First-principles data

ordered Ga0.5Al0.5As [Cm], neutral arsenic on the gallium site (As_Ga), 40-atom cell, from the pure elements by PET-MAD-S 1.6 (machine-learned potential) → ΔE_f 0.57 eV
zirconium copper germanide ZrCuGe2 [P4/nmm] by r2SCAN → DOS near E_F (about ±0.4 eV) 0.362 states/eV per atom
CdRh2O4 [Fd-3m], neutral Rh-on-Cd antisite, 28-atom cell by vdW-DF-cx → total magnetic moment per cell 3 μ_B, maximum local spin moment 1.825 μ_B
ordered FeGa0.25Al0.75 [Pmmm], ruthenium at the iron position (Ru_Fe) (next to 8 Al), 1 in 16 by PET-OMat-S (machine-learned potential) → ΔE_sub -0.59 eV
La5B2N4O2 [P-1], fluorine at the oxygen position (F_O), 1 in 4 by PBEsol → ΔE_sub 0.53 eV
GeSe [R-3m], sheet, 2 layers by LDA (VWN) → average electron effective mass 0.13 mₑ
In3Ga2AsSb4 [Imm2], (100)-oriented surface, 4.4 Å film by BEEF-vdW → EA 4.15 eV
intermetallic RuPdGa2 [Fm-3m], (110)-oriented surface, 8.5 Å film by PET-OMat-S (machine-learned potential) → specific surface energy 1.01 J m⁻²
magnesium zirconium antimonide MgZrSb, (100) film, about 11 Å thick (on the ordered crystal's own axes) by PBEsol → calculated bandgap energy 0.00 eV
SnHgS2 [P-1] by HISS → DOS near E_F (about ±0.2 eV) 0.244 states/eV per atom
GaGe2Sb [I-42d], neutral Li interstitial, 32-atom cell, from the pure elements by OFR2 (remark: doubtful: it includes the strain energy of another functional's geometry) → ΔE_f -0.11 eV
intermetallic MoPt4 [C2/m] by PBEsol → DOS near E_F (about ±0.4 eV) 0.900 states/eV per atom
Ba2ScHfO6 [Fm-3m], neutral Ba vacancy, 30-atom cell, from the pure elements by r2SCAN → ΔE_f 10.24 eV
scandium tin oxide Sc7SnO12 [C2], far pair by HSE06 → unit-cell parameter a 13.95 Å, cell length b 9.916 Å, c-axis lattice parameter 9.918 Å, closest separation of the Sn atom pair 4.842 Å
GaAl3P2As2 [Cmm2], neutral phosphorus on the arsenic site (P_As), 32-atom cell by r2SCAN → calculated largest spacing between adjacent energy levels near the Fermi level 1.645 eV, calculated energy gap between occupied and unoccupied states 1.645 eV
intermetallic Hf2Pt2GaBi [I-42d] by PBEsol → calculated minimum direct band gap 0.823 eV
intermetallic NbW2Mo4 [I4mm] by N12 → DOS near E_F (about ±0.2 eV) 0.433 states/eV per atom
calcium nickel germanide CaNi4Ge6 [I-42m], (100)-oriented surface, 9.4 Å film by SevenNet-l3i5 (machine-learned potential) → specific surface energy 0.82 J m⁻²
Rb5SrK2Zn4Ge4 [P1], close pair by HSE12s (remark: doubtful) → total magnetic moment per cell 2 μ_B
intermetallic Pd9GaSn2 [I4mm] by AM05 → DOS near E_F (about ±0.4 eV) 0.429 states/eV per atom
intermetallic Au8Cu4Bi [C2/m] by r2SCAN → DOS near E_F (about ±0.4 eV) 0.349 states/eV per atom
Ag2SnSiTe4 [Fmm2] by RS-DDH → calculated largest spacing between adjacent energy levels near the Fermi level 0.622 eV, calculated energy gap between occupied and unoccupied states 0.622 eV
Ag5Sn [Cmmm] by vdW-DF2 (remark: doubtful: it relaxed to a cell whose proportions differ from the given one's by over 8%) → calculated bandgap energy 0.00 eV
manganese tin oxide Mn2Sn3O8 [C2/m] by HISS → calculated largest spacing between adjacent energy levels near the Fermi level 2.944 eV, calculated energy gap between occupied and unoccupied states 2.944 eV, maximum local spin moment 4.366 μ_B
barium palladium boride BaPd4B [Pnma], silver at the palladium position (Ag_Pd) (11-fold site), 1 in 16 by r2SCAN → DOS near E_F (about ±0.4 eV) 0.293 states/eV per atom
Sr2Ag5Zn5 [Pmmm] by N12 → DOS near E_F (about ±0.4 eV) 0.440 states/eV per atom
kesterite-type Cu2ZnSnS4, tellurium at the sulfur position (Te_S), 1 in 16 by PET-MAD-S 1.6 (machine-learned potential) → ΔE_sub 0.98 eV
sodium thorium arsenide Na2ThAs2 [P-3m1], (10-11)-oriented surface, 13.7 Å film by r2SCAN → VBM depth below vacuum 4.51 eV
tantalum niobium germanide TaNb2Ge2 [P4/mbm], aluminum at the germanium position (Al_Ge), 1 in 12 by PET-OMAD-S (machine-learned potential) → ΔE_sub 0.37 eV
Zn4SSePoTe [I-4] by r2SCAN → directional harmonic mean hole mass ⟨1/m_h*⟩⁻¹ 0.211 mₑ, energy of mixing ΔE_mix (reference states: Zn4SSeTe2 and Zn4SSePo2, both in space group I-42m) 1.131 meV per atom
cesium gold arsenide Cs2AuAs [Cmcm] by r2SCAN → bulk modulus B 18 GPa
indium gallium aluminum phosphide InGa2Al3P6 [C2] by PET-OMAD-S (machine-learned potential) → bulk modulus B 78 GPa